Computed values

Formula & Case & Method & Remark & Result \\
\hline
surface dissociation step Si2Cl6(ad) → 2 SiCl3(ad) on CoSi2(110), Co/Si termination & - & harmonic transition-state theory on rev-vdW-DF2 & this method missed its lab check on barriers; DFT didn't follow the whole path & log10 k_fwd (s⁻¹) at 200 °C 8.3; log10 k_fwd (s⁻¹) at 300 °C 9.0; log10 k_fwd (s⁻¹) at 400 °C 9.4; log10 of the reverse rate constant in s⁻¹ at 300 °C, per site at unit coverages -5.4; log10 of the reactive sticking coefficient at 300 °C -3.4 \\
reaction AlCpCl* → AlCl* + (Cp)* on Al/Ru-terminated RuAl(110) & - & harmonic transition-state theory on rev-vdW-DF2 & this method missed its lab check on barriers; an adsorbate's ring lies on the surface, and has nearly left its metal & log10 k_fwd (s⁻¹) at 200 °C 11.6; log10 k_fwd (s⁻¹) at 300 °C 11.9; log10 k_fwd (s⁻¹) at 400 °C 12.1 \\
reaction Ru(C2H5)Cp(CO)2* → RuCp(CO)2* + C2H5* on Ru(0001) precovered with 5.0 O per nm² & 1.59 nm² cell & harmonic transition-state theory on r2SCAN+rVV10//rev-vdW-DF2 & the same calculation in rev-vdW-DF2 missed its lab check on clean surfaces' barriers; the barrier may be too high, as the path starts above the reactants' lowest state; may be too fast, as any rise to the separated fragments isn't counted & log10 k_fwd (s⁻¹) at 200 °C 6.0; log10 k_fwd (s⁻¹) at 300 °C 7.2; log10 k_fwd (s⁻¹) at 400 °C 8.1 \\
*(CH3)3CNH2 → *CH3C(CH2)(CH3)NH2 + *H on CH2CHCHCH2*-precovered Mo(110), 1.8 CH2CHCHCH2* nm⁻² & 1.12 nm² cell & harmonic transition-state theory on optB88-vdW//rev-vdW-DF2 & the same calculation in rev-vdW-DF2 missed its lab check on clean surfaces' barriers; the layer has a lower arrangement that the search missed; may be too fast, as any rise to the separated fragments isn't counted & log10 k_fwd (s⁻¹) at 200 °C 6.3; log10 k_fwd (s⁻¹) at 300 °C 7.3; log10 k_fwd (s⁻¹) at 400 °C 8.0 \\
the reaction Zr(cyclo[CCHCHCHCH])CpCl2* → ZrCpCl2* + cyclo[CCHCHCHCH]* on Si-terminated ZrSi2(021) (axes c < a < b) & - & harmonic transition-state theory on RPBE//rev-vdW-DF2 & the saddle has no imaginary mode on a rigid slab; the barrier may be too low, as DFT didn't follow the whole path; DFT didn't follow the whole path & log10 k_fwd (s⁻¹) at 200 °C -2.2; log10 k_fwd (s⁻¹) at 300 °C 0.5; log10 k_fwd (s⁻¹) at 400 °C 2.4; log10 of the reverse rate constant in s⁻¹ at 300 °C, per site at unit coverages -2.3 \\
the reaction NiCp(NO)* → Ni(Cp)* + NO* on Ni/Si-terminated NiSi(111) precovered with 2.6 Si per nm² & 1.16 nm² cell & harmonic transition-state theory on rev-vdW-DF2 & this method missed its lab check on clean surfaces' barriers; an adsorbed state may be short-lived; may be too fast, as any rise to the separated fragments isn't counted & log10 k_fwd (s⁻¹) at 200 °C 10.4; log10 k_fwd (s⁻¹) at 300 °C 10.8; log10 k_fwd (s⁻¹) at 400 °C 11.1 \\
reaction Rh(CH2CHCHCH2)(Cp)* → Rh(CH2CHCHCH2)* + (Cp)* on Rh(211) precovered with 7.3 CO per nm² & 1.78 nm² cell & harmonic transition-state theory on RPBE//rev-vdW-DF2 & DFT didn't follow the whole path; may be too fast, as any rise to the separated fragments isn't counted & log10 k_fwd (s⁻¹) at 200 °C -7.4; log10 k_fwd (s⁻¹) at 300 °C -3.8; log10 k_fwd (s⁻¹) at 400 °C -1.3; log10 of the reactive sticking probability at 300 °C, assuming no blocking by the layer -22.4 \\
the reaction Zr(CH3)Br3* + H* → ZrBr3* + CH4* on Al-terminated D023-ZrAl3(110) & - & harmonic transition-state theory on r2SCAN+rVV10//rev-vdW-DF2 & the same calculation in rev-vdW-DF2 missed its lab check on barriers & base-10 logarithm of the per-site forward rate constant in s⁻¹ at 200 °C and unit coverages 2.0; base-10 logarithm of the per-site forward rate constant in s⁻¹ at 300 °C and unit coverages 4.0; base-10 logarithm of the per-site forward rate constant in s⁻¹ at 400 °C and unit coverages 5.4; log10 of the reverse rate constant in s⁻¹ at 300 °C, per site at unit coverages 5.4 \\
reaction H2O* + O* → 2 OH* on Si-terminated NbSi2(10-12) precovered with 13.7 O per nm² & 1.53 nm² cell & harmonic transition-state theory on optB88-vdW//rev-vdW-DF2 & the same calculation in rev-vdW-DF2 missed its lab check on clean surfaces' barriers; the surface itself rearranges; the layer rearranges into a lower form than its reference; the layer rearranges into a higher form than its reference, and a lower one may exist; the layer has a lower arrangement that the search missed; may include a further rebuilding of the surface; the barrier may be too low, as DFT didn't follow the whole path & base-10 logarithm of the per-site forward rate constant in s⁻¹ at 200 °C and unit coverages 13.0; base-10 logarithm of the per-site forward rate constant in s⁻¹ at 300 °C and unit coverages 13.1; base-10 logarithm of the per-site forward rate constant in s⁻¹ at 400 °C and unit coverages 13.1 \\
the reaction AlH(CH3)2* → AlH(CH3)* + CH3* on Al/Rh-terminated RhAl(110) precovered with 3.0 CH2CHCH2 per nm² & 1.01 nm² cell & harmonic transition-state theory on optB88-vdW//rev-vdW-DF2 & the same calculation in rev-vdW-DF2 missed its lab check on clean surfaces' barriers; the saddle has no imaginary mode on a rigid slab & log10 k_fwd (s⁻¹) at 200 °C 2.2; log10 k_fwd (s⁻¹) at 300 °C 4.0; log10 k_fwd (s⁻¹) at 400 °C 5.2; log10 of the reverse rate constant in s⁻¹ at 300 °C, per site at unit coverages 4.0; log10 of the reactive sticking probability at 300 °C, assuming no blocking by the layer 0.0 \\
the reaction Hf(CH2)(CH3)Cp2* → Hf(CH3)Cp2* + CH2* on Si-terminated HfSi(210) (axes b < c < a) & - & harmonic transition-state theory on RPBE//rev-vdW-DF2 & - & log10 k_fwd (s⁻¹) at 200 °C 3.7; log10 k_fwd (s⁻¹) at 300 °C 5.3; log10 k_fwd (s⁻¹) at 400 °C 6.5; log10 of the reverse rate constant in s⁻¹ at 300 °C, per site at unit coverages 5.9 \\
AlCl3* dissociating to AlCl2* + Cl* on Al/Ni-terminated NiAl(110) at 1.2 iPr-dad/nm² & 1.64 nm² cell, iPr-dad: 1,4-diisopropyl-1,4-diazabutadiene & harmonic transition-state theory on r2SCAN+rVV10//rev-vdW-DF2 & the same calculation in rev-vdW-DF2 missed its lab check on clean surfaces' barriers; may be too fast, as any rise to the separated fragments isn't counted & log10 k_fwd (s⁻¹) at 200 °C 9.2; log10 k_fwd (s⁻¹) at 300 °C 9.9; log10 k_fwd (s⁻¹) at 400 °C 10.4; log10 of the reactive sticking probability at 300 °C, assuming no blocking by the layer 0.0 \\
the reaction Ta(CH3O)5(NH3)* → Ta(CH3O)4(NH3)* + CH3O* on N-terminated ε-TaN(10-11) & - & harmonic transition-state theory on r2SCAN+rVV10//rev-vdW-DF2 & the same calculation in rev-vdW-DF2 missed its lab check on barriers; the barrier may be too low, as DFT didn't follow the whole path & log10 k_fwd (s⁻¹) at 200 °C 12.7; log10 k_fwd (s⁻¹) at 300 °C 12.8; log10 k_fwd (s⁻¹) at 400 °C 12.8; log10 of the reverse rate constant in s⁻¹ at 300 °C, per site at unit coverages -1.8 \\
the reaction CH3OH* → CH3* + OH* on Ir(111) precovered with 1.9 hfac per nm² & 1.61 nm² cell, hfac: hexafluoroacetylacetonate & harmonic transition-state theory on r2SCAN+rVV10//rev-vdW-DF2 & the same calculation in rev-vdW-DF2 missed its lab check on clean surfaces' barriers & log10 k_fwd (s⁻¹) at 200 °C -10.1; log10 k_fwd (s⁻¹) at 300 °C -6.1; log10 k_fwd (s⁻¹) at 400 °C -3.2; log10 of the reactive sticking probability at 300 °C, assuming no blocking by the layer -12.8 \\
transfer of one hydrogen atom from SiH3Cl* to the surface, leaving SiH2Cl*, on CoSi(100) (Co/Si-terminated, 3.4 preadsorbed CH2CHCH2/nm²) & 1.17 nm² cell & harmonic transition-state theory on rev-vdW-DF2 & this method missed its lab check on clean surfaces' barriers; the layer rearranges into a higher form than its reference, and a lower one may exist; it may split as it lands & log10 k_fwd (s⁻¹) at 200 °C 11.7; log10 k_fwd (s⁻¹) at 300 °C 11.9; log10 k_fwd (s⁻¹) at 400 °C 12.1 \\
the reaction Ni(CH2CHCH2)2* → Ni(CH2CHCH2)(CH2CCH2)* + H* on Ni-terminated δ-Ni2Si(100) (axes b < a < c) precovered with 2.9 CH2CHCH2 per nm² & 1.05 nm² cell & harmonic transition-state theory on RPBE//rev-vdW-DF2 & the layer rearranges into a higher form than its reference, and a lower one may exist; may be too fast, as any rise to the separated fragments isn't counted; the reactant is unbound in this method, so this means little & log10 k_fwd (s⁻¹) at 200 °C 0.4; log10 k_fwd (s⁻¹) at 300 °C 2.5; log10 k_fwd (s⁻¹) at 400 °C 4.0 \\
Pt(111): cyclo[CH2CH2CH2CH2CH2CH]* → cyclo[CH2CH2CH2CH2CHCH]* + H* & - & harmonic transition-state theory on RPBE//rev-vdW-DF2 & - & log10 k_fwd (s⁻¹) at 200 °C 6.5; log10 k_fwd (s⁻¹) at 300 °C 7.7; log10 k_fwd (s⁻¹) at 400 °C 8.5; log10 of the reverse rate constant in s⁻¹ at 300 °C, per site at unit coverages 5.3 \\
the reaction SiF2CH3* → SiFCH3* + F* on Si/Ti-terminated C54-TiSi2(131) (axes a < b < c) & - & harmonic transition-state theory on RPBE//rev-vdW-DF2 & a reactant or product has no intact minimum; further bonds break past the saddle & log10 k_fwd (s⁻¹) at 200 °C 12.6; log10 k_fwd (s⁻¹) at 300 °C 12.6; log10 k_fwd (s⁻¹) at 400 °C 12.6 \\
surface reaction RhF6* ⟶ RhF5* + F* over Si-terminated MnP-type RhSi (011) (b < a < c) bearing 12.6 Si per nm² of precoverage & 1.58 nm² cell & harmonic transition-state theory on RPBE//rev-vdW-DF2 & the surface itself rearranges; the layer rearranges into a higher form than its reference, and a lower one may exist; an adsorbed state may be short-lived; it may split as it lands; the search may have missed a lower arrangement of the layer; no saddle was found on the path; may be too fast, as any rise to the separated fragments isn't counted; further bonds break past the saddle & log10 k_fwd (s⁻¹) at 200 °C 12.9; log10 k_fwd (s⁻¹) at 300 °C 13.0; log10 k_fwd (s⁻¹) at 400 °C 13.1 \\
reaction AlH3(N(CH3)3)* → AlH3* + N(CH3)3* on Al-terminated Al3Ta(110) precovered with 17.9 Ta per nm² & 1.4 nm² cell & harmonic transition-state theory on optB88-vdW//rev-vdW-DF2 & the same calculation in rev-vdW-DF2 missed its lab check on clean surfaces' barriers; a bond is so stretched that an adsorbate may be little more than its pieces; an adsorbed state may be short-lived; it may split as it lands; may be too fast, as any rise to the separated fragments isn't counted; further bonds break past the saddle & log10 k_fwd (s⁻¹) at 200 °C 4.3; log10 k_fwd (s⁻¹) at 300 °C 5.8; log10 k_fwd (s⁻¹) at 400 °C 6.9 \\
surface reaction SiFI_ads → SiI_ads + F_ads on Ti5Si3(0001), Si/Ti termination & - & harmonic transition-state theory on r2SCAN+rVV10//rev-vdW-DF2 & the same calculation in rev-vdW-DF2 missed its lab check on barriers; run without spin, with rev-vdW-DF2's change with spin added; the program warned about an electronic state; the barrier may be too low, as DFT didn't follow the whole path & log10 k_fwd (s⁻¹) at 200 °C 9.1; log10 k_fwd (s⁻¹) at 300 °C 9.8; log10 k_fwd (s⁻¹) at 400 °C 10.2; log10 of the reverse rate constant in s⁻¹ at 300 °C, per site at unit coverages 2.6 \\
surface step RuCl2(CO)3(ads) → RuCl2(CO)2(ads) + CO(ads) on RuSi(110) (CsCl type, Ru/Si termination) with 14.4 preadsorbed Si per nm² & 0.97 nm² cell & harmonic transition-state theory on RPBE//rev-vdW-DF2 & the surface itself rearranges; the barrier may be too high, as the path starts above the reactants' lowest state; only an estimate, as no saddle converged; may be too fast, as any rise to the separated fragments isn't counted & log10 k_fwd (s⁻¹) at 200 °C -1.2; log10 k_fwd (s⁻¹) at 300 °C 1.1; log10 k_fwd (s⁻¹) at 400 °C 2.7 \\
SiBr2CH3* → SiBrCH3* + Br* on the Si-terminated (10-11) surface of hexagonal MoSi2 & - & harmonic transition-state theory on rev-vdW-DF2 & this method missed its lab check on barriers; no saddle, as the path falls straight to the products & log10 k_fwd (s⁻¹) at 200 °C 12.1; log10 k_fwd (s⁻¹) at 300 °C 12.2; log10 k_fwd (s⁻¹) at 400 °C 12.2 \\
reaction Ni(CH2CHCH2)(Cp)* → Ni(Cp)* + CH2CHCH2* on Si-terminated NiSi2(111) precovered with 7.8 Cl per nm² & 1.15 nm² cell & harmonic transition-state theory on RPBE//rev-vdW-DF2 & the surface itself rearranges; the layer rearranges into a higher form than its reference, and a lower one may exist; may be too fast, as any rise to the separated fragments isn't counted & log10 k_fwd (s⁻¹) at 200 °C -17.4; log10 k_fwd (s⁻¹) at 300 °C -12.2; log10 k_fwd (s⁻¹) at 400 °C -8.6; log10 of the reactive sticking probability at 300 °C, assuming no blocking by the layer -29.5 \\